Computed values

| Compound | System | Functional | Remark | Result |
|---|---|---|---|---|
| gaseous Sc(MeCp)2 | name: bis(methylcyclopentadienyl)scandium | ωB97M-V//ωB97X-D3(BJ) | not checked against measurements | vertical ionization potential 5.05 eV; IE_ad 4.99 eV |
| gaseous SiH2FBr | name: bromofluorosilane | B2GP-PLYP-D3(BJ)//ωB97X-D3(BJ) | - | vertical ionization potential 11.21 eV; IE_ad 10.80 eV |
| gaseous Mo(EtCp)(CO)2 | name: dicarbonyl(ethylcyclopentadienyl)molybdenum | ωB97M-V//ωB97X-D3(BJ) | spin-contaminated | vertical ionization potential 6.94 eV |
| gaseous Sb(CF3)Cl2 | name: dichloro(trifluoromethyl)antimony | PBE0-D3(BJ)//ωB97X-D3(BJ) | not checked against measurements | vertical ionization potential 10.23 eV; IE_ad 9.69 eV; EA_vert 0.65 eV; EA_ad 1.99 eV; vertical electron detachment energy of the anion 3.64 eV |
| gaseous GaO | name: gallium monoxide | CCSD(T)//ωB97X-D3(BJ) | not checked against measurements | vertical ionization potential 10.24 eV; IE_ad 10.04 eV; EA_vert 2.64 eV; vertical electron detachment energy of the anion 2.64 eV |
| gaseous SiMe(NEt2) | name: (diethylamido)(methyl)silicon | r²SCAN-D4//ωB97X-D3(BJ) | not checked against measurements | vertical ionization potential 7.58 eV; IE_ad 7.10 eV |
| gaseous In(O)H | name: hydridooxoindium | PBE0-D3(BJ)//ωB97X-D3(BJ) | not checked against measurements | vertical ionization potential 9.11 eV; IE_ad 8.88 eV; EA_ad 0.97 eV; vertical electron detachment energy of the anion 1.87 eV |
| gaseous TaMe5 | name: pentamethyltantalum | r²SCAN-D4//ωB97X-D3(BJ) | not checked against measurements | vertical ionization potential 8.46 eV; adiabatic ionisation potential (AIP) for forming the rearranged cation 7.40 eV; EA_vert 0.11 eV; EA_ad 0.29 eV; vertical electron detachment energy of the anion 0.66 eV |
| gaseous MoCp(OMe)2 | name: (cyclopentadienyl)dimethoxomolybdenum | B2GP-PLYP-D3(BJ)//ωB97X-D3(BJ) | not checked against measurements | vertical ionization potential 5.98 eV; IE_ad 5.50 eV; EA_ad 0.74 eV; vertical electron detachment energy of the anion 1.11 eV |
| gaseous In(CH2Ph)Cl2 | name: (benzyl)dichloroindium | B2GP-PLYP-D3(BJ)//ωB97X-D3(BJ) | not checked against measurements | vertical ionization potential 8.77 eV; IE_ad 8.33 eV; EA_vert 0.46 eV; EA_ad 1.84 eV; vertical electron detachment energy of the anion 2.78 eV |
| gaseous IrOCl3 | name: trichlorooxoiridium | CCSD(T)//ωB97X-D3(BJ) | not checked against measurements | vertical ionization potential 10.03 eV; IE_ad 10.01 eV; EA_vert 2.87 eV |
| gaseous Ge(CH2Ph)Cl3 | name: (benzyl)trichlorogermane | r²SCAN-D4//ωB97X-D3(BJ) | not checked against measurements | vertical ionization potential 8.81 eV; IE_ad 8.53 eV; EA_ad 1.56 eV; vertical electron detachment energy of the anion 3.17 eV |
| gaseous GeCl(NH2)2 | name: diamidochlorogermanium | ωB97M-V//ωB97X-D3(BJ) | not checked against measurements | vertical ionization potential 8.35 eV; IE_ad 6.82 eV; EA_vert 1.49 eV; EA_ad 2.49 eV; vertical electron detachment energy of the anion 3.50 eV |
| gaseous POCl2 | name: dichlorooxophosphorus | B2GP-PLYP-D3(BJ)//ωB97X-D3(BJ) | not checked against measurements | vertical ionization potential 10.03 eV; IE_ad 8.86 eV; EA_vert 2.58 eV; EA_ad 3.62 eV; vertical electron detachment energy of the anion 4.38 eV |
| gaseous AlCl(AsH3) | name: (arsine)chloroaluminium | B2GP-PLYP-D3(BJ)//ωB97X-D3(BJ) | not checked against measurements | vertical ionization potential 8.40 eV; IE_ad 7.59 eV; EA_ad 0.18 eV; vertical electron detachment energy of the anion 0.48 eV |
| gaseous FeI | name: iron monoiodide | CCSD(T)//ωB97X-D3(BJ) | not checked against measurements; a ground state's spin is unsure | vertical ionization potential 7.76 eV; IE_ad 7.68 eV; EA_ad 1.77 eV |
| gaseous AsH2(SH) | name: (sulfanyl)arsine | CCSD(T)//ωB97X-D3(BJ) | not checked against measurements | vertical ionization potential 9.74 eV; IE_ad 9.16 eV; EA_ad 0.29 eV; vertical electron detachment energy of the anion 1.32 eV |
| gaseous ZnCl(hmds) | name: (bis(trimethylsilyl)amido)chlorozinc | B2GP-PLYP-D3(BJ)//ωB97X-D3(BJ) | not checked against measurements | vertical ionization potential 8.82 eV; IE_ad 8.36 eV; EA_ad 0.69 eV; vertical electron detachment energy of the anion 2.11 eV |
| gaseous GeH3(OiPr) | name: isopropoxygermane | B2GP-PLYP-D3(BJ)//ωB97X-D3(BJ) | not checked against measurements | vertical ionization potential 9.91 eV; IE_ad 9.31 eV |
| gaseous Ti(NH2)3 | name: triamidotitanium | ωB97M-V//ωB97X-D3(BJ) | not checked against measurements | vertical ionization potential 6.68 eV; IE_ad 6.49 eV |
| gaseous Rh(NMe2) | name: (dimethylamido)rhodium | PBE0-D3(BJ)//ωB97X-D3(BJ) | not checked against measurements | vertical ionization potential 6.71 eV; EA_vert 0.62 eV; EA_ad 0.65 eV; vertical electron detachment energy of the anion 0.75 eV |
| gaseous MoCp(allyl) | name: (allyl)(cyclopentadienyl)molybdenum | B2GP-PLYP-D3(BJ)//ωB97X-D3(BJ) | not checked against measurements; a ground state's spin is unsure | vertical ionization potential 6.43 eV; IE_ad 6.06 eV; EA_ad 0.95 eV; vertical electron detachment energy of the anion 0.98 eV |
| gaseous Nb(OH)4 | name: tetrahydroxoniobium | ωB97M-V//ωB97X-D3(BJ) | not checked against measurements | vertical ionization potential 7.03 eV; IE_ad 5.80 eV; EA_ad 0.47 eV; vertical electron detachment energy of the anion 1.32 eV |
| gaseous HfFCl3 | name: trichlorofluorohafnium | B2GP-PLYP-D3(BJ)//ωB97X-D3(BJ) | not checked against measurements | vertical ionization potential 11.92 eV; IE_ad 11.50 eV; EA_vert 0.11 eV; EA_ad 0.94 eV; vertical electron detachment energy of the anion 2.29 eV |
| gaseous CFBr | name: bromofluoromethylene | r²SCAN-D4//ωB97X-D3(BJ) | this method's mean absolute error is over its lab check's limit | vertical ionization potential 10.30 eV |
| gaseous Ga(NHMe) | name: (methylamido)gallium | PBE0-D3(BJ)//ωB97X-D3(BJ) | - | vertical ionization potential 8.39 eV |
| gaseous AlH2(NEtMe) | name: (ethylmethylamido)dihydridoaluminium | ωB97M-V//ωB97X-D3(BJ) | - | vertical ionization potential 8.45 eV |
| gaseous Ru(CO)3 | name: tricarbonylruthenium | r²SCAN-D4//ωB97X-D3(BJ) | not checked against measurements | vertical ionization potential 8.23 eV; IE_ad 7.69 eV; EA_vert 1.64 eV; EA_ad 2.00 eV; vertical electron detachment energy of the anion 2.26 eV |
| gaseous HC3N | name: cyanoacetylene | ωB97M-V//ωB97X-D3(BJ) | - | vertical ionization potential 11.55 eV; IE_ad 11.38 eV; EA_ad 0.14 eV |
| gaseous AlCl2(StBu) | name: (tert-butanethiolato)dichloroaluminium | PBE0-D3(BJ)//ωB97X-D3(BJ) | not checked against measurements | vertical ionization potential 9.31 eV; IE_ad 8.78 eV; EA_ad 1.12 eV; vertical electron detachment energy of the anion 2.26 eV |
| gaseous PtCl(CO) | name: carbonylchloroplatinum | CCSD(T)//ωB97X-D3(BJ) | not checked against measurements | vertical ionization potential 10.30 eV; IE_ad 9.76 eV; EA_vert 3.55 eV; EA_ad 3.74 eV; vertical electron detachment energy of the anion 3.88 eV |
| gaseous AuMe(PH3) | name: methyl(phosphine)gold | r²SCAN-D4//ωB97X-D3(BJ) | not checked against measurements | vertical ionization potential 8.70 eV; IE_ad 8.36 eV |